At the r²SCAN level, Cs₂SbOF₅ [I4mm] (in the unit cell of Cs₂BiOF₅) shows a static dielectric constant κ of 6. According to GGA-PBEsol, PbCs₂F₆ [P3̄m1] (under 1.5 GPa pressure) has a static dielectric constant κ of 7. At the r²SCAN level, ZrBi₂SrO₆ [R3] (under 8 GPa pressure) shows a static dielectric constant κ of 31. At the GGA-PBEsol level, TlYTe₂ [R3̄m] (remark: doubtful) shows a static dielectric constant κ of 22. At the GGA-PBEsol level, Ga₃AlGeO₈ [Cm] shows a static dielectric constant κ of 10. According to GGA-PBEsol, Zr2Pt2GeSi [R3m] has a static dielectric constant κ of 20. At the GGA-PBEsol level, Pb₂ScNaO₆ [R3] (+0.5% (101̄0) biaxial strain) (remark: doubtful) shows a static dielectric constant κ of 16. At the r²SCAN level, CsI₂ [C2/m] shows a static dielectric constant κ of 11. At the GGA-PBEsol level, NiAs-type MgTe [P6₃/mmc] (+1.5% (0001) biaxial strain) shows a static dielectric constant κ of 20. When unstrained MgTe (β, wurtzite, P63mc) is measured, the static permittivity is 6.1. According to GGA-PBEsol, orthorhombic YLaO₃ (under 6 GPa pressure) has a static dielectric constant κ of 37. As measured, YLaO3 (Pnma) has a static permittivity of 29 (film, La2O3 and Y2O3 combined 1:1). According to r²SCAN, ordered Cs₀.₅K₁.₅AuP [Pm] (remark: doubtful) has a static dielectric constant κ of 13. According to GGA-PBEsol, Ta₂K₃SbO₉ [P3̄m1] (remark: doubtful: two programs disagree under PBEsol) has a static dielectric constant κ of 33.